Calculated properties

Q: What does RS-DDH give for SrCa3O4 (Pm-3m)?
A: The calculated minimum direct band gap is 6.033 eV.

Task: estimate the GGA-PBEsol result for Al4 As1 S3 (I4/mmm).
Answer: volume per atom 17.0 Å3/atom

Q: What does HSE give for As2O3 (arsenic trioxide) (Fdd2)?
A: The calculated band-gap energy is 4.72 eV.
Experiment gives As2O3 (monoclinic, P21/c) a band gap of 4.0 eV.

Q: What does LDA give for Cl4 Ir4 O1 S3 (P3m1) (remark: doubtful: it includes the strain energy of another functional's geometry)?
A: The E_form is -0.48 eV/atom.

Q: What does r²SCAN give for C3 Ga1 Ge3 N1 (Pm)?
A: The average of the 4 shortest interatomic distances from the Ge site is 1.958 Å.

Q: What does r²SCAN give for Cd1 Te3 Zn2 (Cc) ((001) biaxial strain, ε = -0.75%)?
A: The lowest zone-center optical phonon frequency (negative if imaginary) is 36.65 cm-1, the average electronic part of the relative permittivity is 7.768 and the mean long-wavelength refractive index is 2.787.

Task: estimate the rev-vdW-DF2 result for Au2 Sc1 Sn1 (I4/mmm).
Answer: volume per atom 20.1 Å3/atom

Task: estimate the DSH result for ordered Cd0.2Mg0.8S0.4Se0.6 (R3m).
Answer: calculated minimum direct band gap 3.976 eV

Q: What does GAM give for Mg1 Ta3 (P4/mmm) (in the Ta3In lattice) (remark: without LO-TO splitting)?
A: The ω_max(Γ) is 310 cm-1.

Q: What does DD-r2SCANH give for Cd2 Nb1 O6 Y1 (R3)?
A: The calculated band-gap energy is 4.89 eV.

Task: estimate the HSE result for Al1 In2 N3 (P3m1).
Answer: calculated band-gap energy 1.41 eV

Task: estimate the r2SCAN+D3(BJ)-ATM result for Ac4N2O2BrCl (Cm) (remark: doubtful: it includes the strain energy of another functional's geometry).
Answer: E_form -2.66 eV/atom

Task: estimate the SCAN+rVV10 result for Al1 Na1 Po1 Te1 (Ima2).
Answer: mixing energy relative to NaAlPo2 and NaAlTe2 in the I4/mcm structure 3.785 meV/atom

Q: What does HLE16 give for Ca2ZnWO6 (I4/m) (remark: doubtful)?
A: The electron band mass is 2.61 m_e.

Q: What does HSE12s+SOC give for Ba1 Cu1 Si1 (P63/mmc)?
A: The electronic density of states near the Fermi level (within about 0.2 eV) is 0.562 states/eV per atom.

Task: estimate the PBEsol+D3(BJ) result for K2CdSnBi2 (P3m1) (remark: without LO-TO splitting).
Answer: ω_max(Γ) 159 cm-1